DFT results

orthorhombic Sn₂CSi₅ [Cmm2], -3% strain along the [100] axis, no transverse cell relaxation by r2SCAN meta-GGA → computed band gap 0.0 eV
rhombohedral BaTiO₃ by GW (G₀W₀@PBE) → computed smallest direct gap 4.653 eV; vs experiment: BaTiO3 (tetragonal, P4mm): smallest direct gap = 3.13 eV (single crystal, 298 K, from k^2 extrapolation, optical absorption edge)